Calculated properties

formula	space group	system	theory	remark	result
spiroffite (Mn₂Te₃O₈)	-	at T = 300 K	r2SCAN+U	-	heat-carrier mean free path (median) 20 nm; median group velocity of heat-carrying phonons 1.9 km/s; median heat-carrier lifetime 9.4 ps
KMgP	P4/nmm	-	r2SCAN meta-GGA	-	Mg–P nearest-neighbor distance 2.63 Å; K–P nearest-neighbor distance 3.41 Å
ordered Hf₀.₂₅Zr₀.₇₅O₂	P1	-	r2SCAN meta-GGA	signs depend on the cell's orientation	piezoelectric strain coefficient d21 2.6 pC/N; piezoelectric strain coefficient d22 1.8 pC/N; piezoelectric strain coefficient d23 3.7 pC/N; piezoelectric strain coefficient d24 0.5 pC/N; piezoelectric strain coefficient d25 0.3 pC/N; piezoelectric strain coefficient d26 2.3 pC/N
Ca₅Si₂N₆	C2/m	conduction electrons	HSE06 with spin–orbit coupling	-	thermoelectric power at 300 K and a carrier density of 1e+18 cm⁻³ -564 μV/K; thermoelectric power at 300 K and a carrier density of 1e+19 cm⁻³ -367 μV/K; thermoelectric power at 300 K and a carrier density of 1e+20 cm⁻³ -179 μV/K; thermoelectric power at 300 K and a carrier density of 1e+21 cm⁻³ -51 μV/K
SiAsSe₃	R3̄	holes in the valence band	r2SCAN with spin–orbit coupling	-	thermoelectric power at 600 K and a carrier density of 1e+18 cm⁻³ 583 μV/K; thermoelectric power at 600 K and a carrier density of 1e+19 cm⁻³ 385 μV/K; thermoelectric power at 600 K and a carrier density of 1e+20 cm⁻³ 191 μV/K; thermoelectric power at 600 K and a carrier density of 1e+21 cm⁻³ 53 μV/K
CdRhF6	R-3	-	r2SCAN meta-GGA	-	ΔE_hull 0.0 meV/atom; cohesive energy 3.48 eV per atom; density 4.99 g/cm3
C₄H₁₄O₆P₂Sn	P2₁/c	conduction electrons	HSE06 with spin–orbit coupling	-	thermoelectric power at 300 K and a carrier density of 1e+18 cm⁻³ -614 μV/K; thermoelectric power at 300 K and a carrier density of 1e+19 cm⁻³ -417 μV/K; thermoelectric power at 300 K and a carrier density of 1e+20 cm⁻³ -228 μV/K; thermoelectric power at 300 K and a carrier density of 1e+21 cm⁻³ -80 μV/K
Cu₂CdSnSe₂S₂	C2	at T = 300 K	r2SCAN meta-GGA	-	lattice thermal conductivity κL of an individual 100 nm crystallite along the a axis 1.7 W/m-K; intragrain lattice thermal conductivity along b for a grain size of 100 nm 2.0 W/m-K; intragrain lattice thermal conductivity along c for a grain size of 100 nm 2.1 W/m-K